DFT results

When SnSi₂O₆ (C222) (on the lattice of GeSi2O6) is calculated with DFT (PBE), the electron band mass is 0.67 m0.

We ran DFT (r2SCAN) on Al₂LuScSe₆ (P2₁/c) and found that its electron band mass is 1.28 m0.